Calculations on PtPdNi₂Ge₄ (No. 6) (-2% biaxial strain in the (001) plane) with TPSS (remark: doubtful: the average over energy may be far from the value at the Fermi level itself, and can even change the other way) yield a density of states within about 0.2 eV of the Fermi energy of 0.328 states/eV per atom.
Calculations on TiMoS2Te2 (P-6m2) with DFT (LDA) yield a density of states within about 0.2 eV of the Fermi energy of 0.660 states/eV per atom.
Calculations on BaAl₄ (No. 139) (+3% biaxial strain in the (001) plane) with DFT (PBEsol) yield a density of states within about 0.2 eV of the Fermi energy of 0.331 states/eV per atom, a ΔE vs. the undeformed cell of 11.28 meV per atom and a mean in-plane stress σ∥ (positive = tensile) of 2.286 GPa.
Calculations on ordered Zr₀.₄Ti₀.₆N (No. 139) (+1.5% biaxial strain in the (001) plane) with RPBE yield a density of states within about 0.2 eV of the Fermi energy of 0.470 states/eV per atom, a ΔE vs. the undeformed cell of 7.885 meV per atom and a mean in-plane stress σ∥ (positive = tensile) of 7.542 GPa.
Calculations on FePt₄Co₃ (No. 115) with DFT (PBEsol) yield a density of states within about 0.2 eV of the Fermi energy of 1.108 states/eV per atom, a spin polarisation near the Fermi level of -47.91 % and a maximum spin magnetic moment on a single atom of 2.762 μB.
Calculations on AgPtCu (No. 156) with DFT (PBE) yield a density of states within about 0.2 eV of the Fermi energy of 0.378 states/eV per atom and an average Fermi velocity of 8.228 10⁵ m/s.
With DFT (LDA), we obtain for PtSTe (P-6m2) (on the lattice of WSTe) a density of states within about 0.2 eV of the Fermi energy of 0.617 states/eV per atom.
Calculations on Mn₂Sb₂O₅ (No. 164) with rev-vdW-DF2 (remark: doubtful) yield a density of states within about 0.2 eV of the Fermi energy of 0.120 states/eV per atom and a spin polarisation near the Fermi level of 67.97 %.
Calculations on InVCSn (P3m1) (at 0.5 GPa) with DFT (r2SCAN) yield a density of states within about 0.2 eV of the Fermi energy of 0.496 states/eV per atom, an average Fermi velocity of 4.126 10⁵ m/s, a spin polarisation near the Fermi level of 36.32 % and a maximum spin magnetic moment on a single atom of 1.677 μB.
Calculations on TaHfCN (No. 160) (on the lattice of TaNbCN) with WC yield a density of states within about 0.2 eV of the Fermi energy of 0.279 states/eV per atom and an average Fermi velocity of 8.160 10⁵ m/s.
With RPBE, we obtain for CoAl₃ (No. 123) (+2.4% uniaxial strain along [100], other dimensions held) a density of states within about 0.2 eV of the Fermi energy of 0.497 states/eV per atom, an average Fermi velocity of 5.463 10⁵ m/s, a ΔE vs. the undeformed cell of 5.291 meV per atom and a σ (uniaxial, tension positive) of 4.363 GPa.
With DFT (r2SCAN), we obtain for LiIn (No. 221) a density of states within about 0.2 eV of the Fermi energy of 0.270 states/eV per atom and an average Fermi velocity of 13.15 10⁵ m/s.
Calculations on chromium orthoniobate (No. 65) (+0.75% uniaxial strain along [010]) with revPBE yield a density of states within about 0.2 eV of the Fermi energy of 0.154 states/eV per atom, a spin polarisation near the Fermi level of 94.80 % and a maximum spin magnetic moment on a single atom of 2.782 μB.
Calculations on delta′-Ti2N (I41/amd) (+1.5% biaxial strain in the (001) plane) with DFT (LDA) yield a density of states within about 0.2 eV of the Fermi energy of 0.435 states/eV per atom, a ΔE vs. the undeformed cell of 8.506 meV per atom and a mean in-plane stress σ∥ (positive = tensile) of 7.083 GPa.
With DFT (PBEsol), we obtain for HfTiN2 (C2/m) (+4.5% biaxial strain in the (100) plane) a density of states within about 0.2 eV of the Fermi energy of 0.412 states/eV per atom, a ΔE vs. the undeformed cell of 62.70 meV per atom and a mean in-plane stress σ∥ (positive = tensile) of 20.68 GPa.
Calculations on ordered W₀.₅Mo₀.₅Pt (No. 25) with DFT (r2SCAN) yield a density of states within about 0.2 eV of the Fermi energy of 0.619 states/eV per atom and an average Fermi velocity of 4.121 10⁵ m/s.